crystal, symmetry, case, functional, calculated energy band gap [eV]
FeCoB2, P21/m, -, GGA-PBE, 0.00
ordered In0.2Ga0.6Al0.2P, R3m, "(11-20) surface, 5.9 Å thin film", HSE, 1.19